Simulation summary

Calculations on the Hf_Al–Ge_Al center in α-alumina (most stable geometry for each charge state) with HSE06 (remark: the supercell may bias an open shell's anisotropy; not checked against measurements) yield a change in formation energy at a hydrostatic volume change of -1.5% (charge -1, Fermi level at the valence band top) of 572 meV, a change in formation energy at a hydrostatic volume change of +1.5% (charge -1, Fermi level at the valence band top) of -558 meV, a change in formation energy at +2% biaxial strain in the (001) plane (charge -1, Fermi level at the valence band top) of -1696 meV, a change in formation energy at -1% strain under uniaxial stress along [100] (charge -1, Fermi level at the valence band top) of 262 meV and a change in formation energy at +1% strain under uniaxial stress along [100] (charge -1, Fermi level at the valence band top) of -307 meV. Calculations on the Li_i–Ba_Hf center in monoclinic hafnium oxide [P21/c, no. 14] (most stable geometry for each charge state) with HSE06 (remark: not checked against measurements) yield a change in formation energy at a hydrostatic volume change of -1.5% (charge -1, Fermi level at the valence band top) of 494 meV, a change in formation energy at a hydrostatic volume change of +1.5% (charge -1, Fermi level at the valence band top) of -495 meV, a change in formation energy at -2% biaxial strain in the (001) plane (charge -1, Fermi level at the valence band top) of 825 meV, a change in formation energy at -1% strain under uniaxial stress along [100] (charge -1, Fermi level at the valence band top) of 181 meV and a change in formation energy at +1% strain under uniaxial stress along [100] (charge -1, Fermi level at the valence band top) of -194 meV. Calculations on the N_i–S_C center in 4H-silicon carbide (most stable geometry for each charge state) with HSE06 (remark: not checked against measurements) yield a change in formation energy at a hydrostatic volume change of -1.5% (charge -1, Fermi level at the valence band top) of 456 meV, a change in formation energy at a hydrostatic volume change of +1.5% (charge -1, Fermi level at the valence band top) of -446 meV, a change in formation energy at -2% biaxial strain in the (001) plane (charge -1, Fermi level at the valence band top) of 901 meV, a change in formation energy at +2% biaxial strain in the (001) plane (charge -1, Fermi level at the valence band top) of -1128 meV, a change in formation energy at -1% strain under uniaxial stress along [100] in the most favourable orientation (charge -1, Fermi level at the valence band top) of 114 meV and a change in formation energy at +1% strain under uniaxial stress along [100] in the most favourable orientation (charge -1, Fermi level at the valence band top) of -249 meV. With HSE06, we obtain for Ca on Ga's site next to interstitial H in wurtzite GaN [P63mc] (in its lowest form at each charge) (remark: not checked against measurements) a change in formation energy at a hydrostatic volume change of -1.5% (charge 0) of 244 meV, a change in formation energy at a hydrostatic volume change of +1.5% (charge 0) of -240 meV, a change in formation energy at -2% biaxial strain in the (001) plane (charge 0) of 534 meV, a change in formation energy at +2% biaxial strain in the (001) plane (charge 0) of -558 meV, a change in formation energy at -1% strain under uniaxial stress along [100] in the most favourable orientation (charge 0) of 87 meV and a change in formation energy at +1% strain under uniaxial stress along [100] in the most favourable orientation (charge 0) of -104 meV.